First-principles data

PdSi (palladium monosilicide) (space group Pnma, #62), Si_Pd-V_Pd pair by PBEsol + transition-state theory with r²SCAN vibrations (remark: the same calculation in r2SCAN missed its lab check on diffusion in compounds; a lower path may exist) → log10 Dd ∥ c (defect diffusivity in cm²/s, T = 300 °C) -20.8
RhSi (space group Pnma), stoichiometric crystal by r²SCAN + transition-state theory with r²SCAN vibrations (remark: this method missed its lab check on diffusion in compounds; a lower path may exist) → Ea of the formula-unit net-transport diffusivity (not tracer) at 300 °C, ∥ c 5.30 eV, log10 Dc of whole formula units (Dc in cm²/s, net transport along c, not tracer) at 100 °C -68.5, log10 Dc of whole formula units (Dc in cm²/s, net transport along c, not tracer) at 300 °C -43.5, log10 Dc of whole formula units (Dc in cm²/s, net transport along c, not tracer) at 400 °C -36.6, D0,c(formula unit), net transport, not tracer 1000 cm²/s, c-axis activation volume for net diffusive transport of whole formula units (not tracer diffusion) 0.66 atomic volumes
a-InGaZnO4 cooled at a rate of 3 × 10¹² K/s, nearest metal to an H on metal at interstitial H (charge -1) by LAK ΔSCF on r²SCAN geometries (remark: not checked against measurements; a learned potential made the glass; without the cell's charged background, about 0.2 eV higher per unit of positive charge; most sites include a lasting rearrangement of the glass; most sites probably have a lower form) → site-averaged In 3d CLS (7 In sites, site BE minus mean In BE in the defect-free film) -0.10 eV, In 3d XPS binding-energy shift from the element's average in the defect-free film (lowest of 7 sites occupied by In) -0.38 eV, In 3d core-level binding energy shift relative to the In average in the defect-free film (maximum over 7 sites where the atom is In) 0.54 eV, site-averaged Zn 2p CLS (15 Zn sites, site BE minus mean Zn BE in the defect-free film) -0.07 eV, Zn 2p XPS binding-energy shift from the element's average in the defect-free film (lowest of 15 sites occupied by Zn) -0.54 eV, Zn 2p core-level binding energy shift relative to the Zn average in the defect-free film (maximum over 15 sites where the atom is Zn) 0.21 eV
bimolecular surface reaction of Al(CH3)3 and MoO2Cl2 adsorbates to Al(CH3)3Cl and MoO2Cl adsorbates on the (110) face of molybdenum by harmonic transition-state theory on optB88-vdW//rev-vdW-DF2 (remark: the same calculation in rev-vdW-DF2 missed its lab check on barriers; a pose with a barely broken bond is lower; only an estimate, as no saddle converged) → log10(k_rev/s⁻¹) at 300 °C, per site at unit coverages 8.3
wurtzite AlN with La on 33.3% of the cation sites, (0001) film at -2% biaxial strain, one quasi-random Al32La16N48 cell by PBEsol (remark: the same calculation in r2SCAN+rVV10 missed its lab check) → high-frequency relative permittivity ε∞ perpendicular to c 6.74, ion-clamped dielectric constant parallel to c 6.75
isolated Cu atom dissolved in a-SiO2 (OH:Si = 1:6), +1 charge state, average over supercells by DD-PBE0 on r²SCAN geometries (remark: not checked against measurements; the glass is a bond-switching model) → effective migration barrier over 10 Å, measured from the lowest site 0.85 eV
amorphous indium gallium zinc oxide with an atomic ratio of In:Ga:Zn = 5:1:3, In atom (bonded to 6 O; 2.87 Å from the defect) at interstitial H (charge -1; as a hydroxyl; nearest metals Zn at 2.6 Å, In at 2.8 Å, In at 2.9 Å, In at 3.1 Å and In at 3.1 Å) by r²SCAN (remark: such values missed their lab check, which had only other elements; a learned potential made the glass; metals trap two of the electrons, and in HSE06 such forms are almost never as stable as charge +1; includes a lasting rearrangement of the glass) → ¹¹⁵In quadrupolar coupling constant C_Q -190 MHz, quadrupolar asymmetry parameter ηQ 0.44
inward migration of Si at the Al3Ta(110) surface with Al termination, 1.4 Si atoms/nm², from its most stable site on the surface to that 2.15 to 5 Å deep by BEEF-vdW on rescaled rev-vdW-DF2 geometries (remark: not checked against measurements; metastable, as a structure with a displaced host atom lies lower; a lower minimum on the outer side makes the barrier from there higher; the saddle leads to a state with a displaced host atom) → overall ΔE‡ (no ZPE correction) 3.01 eV
bare, unpassivated (100) TiN, N atom (bonded to N, and to Ti of the surface) of intact adsorbed N2, adsorbed at an areal density of 0.86/nm² by PBEsol ΔSCF on r²SCAN+rVV10 geometries (remark: its lab check passed, but had no case like this) → N 1s binding energy (referenced to the Fermi level, calibrated to one measured line) 400.20 eV, N 1s chemical shift referenced to the substrate's own N 1s line 2.76 eV
Ca2MgPt2 (space group Immm, #71) by PBEsol (remark: not checked against measurements) → electron-phonon coupling strength λ 0.201, λtr (∥ a) 0.197, transport electron-phonon coupling constant λtr along b 0.217, transport EPC constant λtr (c axis) 0.184, logarithmically averaged phonon energy ħω_log 12.8 meV
process TaS2(g) + e⁻ → TaS(g) + S⁺(g) + 2e⁻ by PBE0-D3(BJ)//ωB97X-D3(BJ) (remark: not checked against measurements; a ground state's spin is unsure) → 0 K thermochemical limit for the reaction 15.84 eV
gaseous AlMe3(SMe2), name: (dimethyl sulfide)trimethylaluminium by ωB97M-V without VV10//ωB97X-D3(BJ) → dipole moment 4.26 D